Hf5Ta2C7 (C2/m), neutral v_C (site 4 of 4), calculated in a cell of 42 atoms; DFT-HSE06; density of electronic states g(E) within roughly 0.4 eV on either side of the Fermi level: 0.180 states/eV per atom
VPd14Al (P4/mmm); DFT-r2SCAN; density of electronic states g(E) within roughly 0.4 eV on either side of the Fermi level: 1.067 states/eV per atom
La2Ag3InAl4 (P-4m2), Cd_Ag (5-fold site), 1 in every 12 substituted; OFR2; density of electronic states g(E) within roughly 0.4 eV on either side of the Fermi level: 0.443 states/eV per atom
ScPdSi (P31m); GAM; density of electronic states g(E) within roughly 0.4 eV on either side of the Fermi level: 0.571 states/eV per atom
Ba4BiP (P4/mmm), neutral v_Bi, calculated in a cell of 24 atoms; r2SCAN+rVV10; density of electronic states g(E) within roughly 0.4 eV on either side of the Fermi level: 0.742 states/eV per atom
HfRhAs (Pnma), neutral B interstitial, 24-atom cell; DFT-PBEsol; density of electronic states g(E) within roughly 0.4 eV on either side of the Fermi level: 0.375 states/eV per atom
Zr3InN (Cmcm), O substituting for N, 1 in 6; DFT-r2SCAN; density of electronic states g(E) within roughly 0.4 eV on either side of the Fermi level: 0.520 states/eV per atom
Zr10Ga3Sb3 (P-62m); mBEEF; density of electronic states g(E) within roughly 0.4 eV on either side of the Fermi level: 0.567 states/eV per atom
Hf2Zr2TaS10 (P-3m1), neutral v_S (site 5 of 5), calculated in a cell of 45 atoms; r2SCAN+D3(BJ); density of electronic states g(E) within roughly 0.4 eV on either side of the Fermi level: 0.356 states/eV per atom
TiWPt2Al4 (Pmm2), neutral v_Al (site 2 of 4), calculated in a cell of 32 atoms; DFT-r2SCAN; density of electronic states g(E) within roughly 0.4 eV on either side of the Fermi level: 0.550 states/eV per atom
Au2Si (Fm-3m), In_Si, 1 in every 16 substituted; DFT-r2SCAN; density of electronic states g(E) within roughly 0.4 eV on either side of the Fermi level: 0.348 states/eV per atom
Sr2VNbO6 (C2/m), Ba_Sr, 1 in every 6 substituted; DFT-PBEsol; density of electronic states g(E) within roughly 0.4 eV on either side of the Fermi level: 0.345 states/eV per atom; spin polarization P close to the Fermi level: 40.19 %; total spin magnetic moment of the cell: 3.196 μB; maximum local spin moment: 0.841 μB
BaIr2Sn2 (Cmme), Al substituting for Sn (4-fold site), 1 in 12; AM05; density of electronic states g(E) within roughly 0.4 eV on either side of the Fermi level: 0.579 states/eV per atom
Ba4La3YTe8 (R-3m); DFT-r2SCAN; density of electronic states g(E) within roughly 0.4 eV on either side of the Fermi level: 0.526 states/eV per atom
CdPtRh2O6 (Cmmm), F_O (2-fold site), 1 in every 24 substituted; DFT-PBEsol; density of electronic states g(E) within roughly 0.4 eV on either side of the Fermi level: 0.609 states/eV per atom
NbMoCr4 (F-43m), Re_Mo, 1 in every 4 substituted; AM05; density of electronic states g(E) within roughly 0.4 eV on either side of the Fermi level: 1.308 states/eV per atom
Ni3AgAl4 (P4/mmm), Fe_Ni (site 1 of 2), 1 in every 12 substituted; r2SCAN+rVV10; density of electronic states g(E) within roughly 0.4 eV on either side of the Fermi level: 0.341 states/eV per atom; spin polarization P close to the Fermi level: 1.41 %; total spin magnetic moment of the cell: 1.677 μB; maximum local spin moment: 1.583 μB
TaIrCo (P63/mmc); DFT-r2SCAN; density of electronic states g(E) within roughly 0.4 eV on either side of the Fermi level: 0.640 states/eV per atom
hexagonal WC, Mg_W, 2.78% Mg substitution; DFT-HSE06; density of electronic states g(E) within roughly 0.4 eV on either side of the Fermi level: 0.143 states/eV per atom
MnPt7Ge2Bi2 (I4/mmm); DFT-r2SCAN; density of electronic states g(E) within roughly 0.4 eV on either side of the Fermi level: 0.501 states/eV per atom; spin polarization P close to the Fermi level: 2.63 %; maximum local spin moment: 4.126 μB
Sr2Ir3CuGe4 (C222), Al substituting for Ge (site 1 of 3), 1 in 12; AM05; density of electronic states g(E) within roughly 0.4 eV on either side of the Fermi level: 0.571 states/eV per atom
MnFeAl (P4/nmm); N12; density of electronic states g(E) within roughly 0.4 eV on either side of the Fermi level: 1.068 states/eV per atom; spin polarization P close to the Fermi level: 23.31 %; maximum local spin moment: 1.714 μB
SrAg2Al5 (Immm), Li_Ag, 1 in every 8 substituted; DFT-PBEsol; density of electronic states g(E) within roughly 0.4 eV on either side of the Fermi level: 0.297 states/eV per atom
BaCa2LaNi (P4/mmm), neutral v_Ba, calculated in a cell of 30 atoms; DFT-HSE06; density of electronic states g(E) within roughly 0.4 eV on either side of the Fermi level: 0.747 states/eV per atom